Computed values

TlZnSbBr6 (P312) / DD-r2SCANH / theoretical smallest direct gap 3.943 eV
ordered AlP$_{0.625}$Sb$_{0.375}$ (Amm2, No. 38) / r2SCAN / volume 23.6 Å³ per atom
C8H7ClO2Ru (P-1), +3% biaxial strain in the (001) plane, other dimensions held / HSE06+D3(BJ) / theoretical smallest direct gap 4.019 eV
BeTiIrGa (F-43m, No. 216) / r2SCAN0 / theoretical band gap 1.90 eV
Co$_6$PtGe$_4$ (P3m1, No. 156), -3% (0001) biaxial strain / TASK / density of states within about 0.4 eV of the Fermi level 0.747 states/eV per atom / spin polarisation near the Fermi level -55.21 % / largest spin moment on one atom 1.922 μB
Sc5Sb4S (I4/mmm) / HSE06 / theoretical band gap 0.00 eV
Ba2SbBr (R-3m) / HSE06 (remark: doubtful: two programs disagree under PBEsol) / volume 42.9 Å³ per atom
WSi$_2$ (Pnma, No. 62), -0.8% (001) biaxial strain / r2SCAN / longest distance from Si to its first shell of neighbours 2.933 Å / strain normal to the (001) plane 0.340 %